Simulation summary

[r²SCAN] Ag on Zr's site in amorphous Zr41Si11N48, mean over sites (remark: not checked against measurements; a learned potential made the glass; some hops don't start from their lowest state; other atoms move most in some hops; sites were chosen for an easy hop of the host's atom): E_m (hop into adjacent Zr vacancy) = 0.19 eV